Calculated properties

Compound; Space group; Functional; Result
GeAs; I4mm; r2SCAN+rVV10; magnetic moment per atom 0.00 μB per atom
WCl₃; R3̄; r2SCAN+U; "largest local moment 1.91 μB; volume magnetization μ0M 0.00 T; energy of the lowest non-ferromagnetic order relative to the ferromagnetic state -21.4 meV per magnetic atom"
Fe₃(PO₄)₂F₂; C2; r2SCAN+U; "ρ 3.64 g cm⁻³; ΔE vs. competing phases 65 meV/atom"
BaRuO₄; I4₁/a; r2SCAN+rVV10; atomic volume 16.4 Å^3/atom